Computed values

trigonal CuLaS$_2$ (P3m1), shear strain of +0.75% between the [0001] and [1$\bar{1}$00] directions by HISS (remark: without LO-TO splitting) => highest Γ-point phonon frequency 319 cm^-1
tetragonal Co$_2$GaV (P4/mmm) by HSE06 => net magnetic moment μ 0.57 μB/atom; vs experimental value: Co2GaV (Fm-3m): saturation moment per atom = 0.487 μB (at 4.2 or 5 K)
YPdZnGa2 (I-4m2) by PBEsol => product of resistivity and electron mean free path in the ab plane 11.78 10⁻¹⁶ Ω m², ρ$_0$ × λ (∥ c) 9.578 10⁻¹⁶ Ω m², Poisson's ratio from the Hill-averaged bulk and shear moduli 0.361, v$_L$ (polycrystal) 4.420 km s⁻¹, transverse elastic wave velocity in the polycrystal 2.062 km s⁻¹, Θ$_D$ (elastic) 265.3 K
tetragonal SrSeO$_4$ (strontium selenate) (I4$_1$/a), (001) in-plane biaxial strain of -1.5% by LDA => calculated bandgap 3.70 eV
hexagonal Ga$_3$Cu$_2$La (P6/mmm), (10$\bar{1}$0) in-plane biaxial strain of -1.6% by PET-OMat-S (machine-learned potential) => strain energy per atom 5.260 meV atom⁻¹, mean in-plane stress (negative in compression) -3.014 GPa
orthorhombic In$_5$NAs$_4$ (Imm2) by r2SCAN => V/N 25.4 Å^3/atom
tetragonal Mn$_2$C (I4/mcm) by mBEEF => formation enthalpy 0.34 eV/atom
monoclinic TiZrMg$_2$N$_4$ (P2/m) by PBEsol => harmonic mean of the directional hole effective masses 0.441 mₑ, Hill shear modulus 145.6 GPa, VRH Young's modulus 350.8 GPa, Poisson's ratio from the Hill-averaged bulk and shear moduli 0.205, v$_L$ (polycrystal) 9.032 km s⁻¹, transverse elastic wave velocity in the polycrystal 5.502 km s⁻¹
monoclinic SnPbSSe (P2/m), -1% axial strain in the [100] direction by PBEsol => calculated bandgap 0.00 eV
tetragonal CoHfGe$_2$ (P4/nmm) by LDA (remark: doubtful: it includes the strain energy of another functional's geometry) => formation enthalpy -0.58 eV/atom
HgZnCdSe3 (Cc), +2% uniaxial strain along [010] by r2SCAN => strain energy per atom 1.717 meV atom⁻¹, uniaxial stress (tension positive) 1.027 GPa
TiGe (Pnma) by HSE06 => calculated bandgap 0.00 eV
tetragonal Li$_4$Rb$_4$TeSe$_3$ (I4mm) by WC (remark: doubtful: it includes the strain energy of another functional's geometry) => formation energy referenced to the P4/nmm phases of RbLiTe and RbLiSe 9.517 meV atom⁻¹
magnetite (Fe3O4) (Fd-3m), -1.5% uniaxial strain along [001] by r2SCAN => net magnetic moment μ 2.00 μB/atom; vs experimental value: unstrained Fe3O4 (spinel, Fd-3m): saturation moment per atom = 0.6 μB (from saturation magnetisation)
InGa3As3N (Pm) by r2SCAN => average bond length from As to its 4 closest atoms 2.471 Å, average bond length from N to its 4 closest atoms 2.127 Å
CsRbCa2As2 (P4mm) by PBEsol => Θ$_D$ (elastic) 179.3 K